Computed values

At the harmonic transition-state theory on rev-vdW-DF2 level, the reaction Rh(CH2CHCHCH2)(Cp)* + H* → Rh(CH2CHCHCH2)* + CpH* on Rh(111) (remark: this method missed its lab check on barriers; an adsorbate's ring lies on the surface, and has nearly left its metal; the saddle is only one stage's, and another may be higher; a lower path, on which other bonds change too, may exist; DFT didn't follow the whole path) shows a 200 °C forward rate constant per site at unit coverages, log10(k/s⁻¹) of -3.3, a 300 °C forward rate constant per site at unit coverages, log10(k/s⁻¹) of -0.5 and a 400 °C forward rate constant per site at unit coverages, log10(k/s⁻¹) of 1.4.